Simulation summary

1. USn [No. 166], uniaxially strained by +2.4% along [0001]: WC magnetization M 1.02 μB/atom
2. Cu2NiMoO6 [No. 146], in the Mn2NiMoO6 lattice: DFT-PBEsol magnetization M 0.38 μB/atom
3. Co4Pt5 [No. 139]: DFT (r2SCAN) magnetization M 1.11 μB/atom
4. Ni2SiO4 [Fd-3m]: TASK magnetization M 0.57 μB/atom